First-principles data

We ran RPBE on Cl at the Σ17 (530)[001] symmetric tilt grain boundary in bcc W (one solute atom per 0.88 nm²) (remark: the same calculation in r2SCAN missed its lab check) and found that its E_seg,min (from a bulk W substitutional site, negative if bound) is -2.41 eV.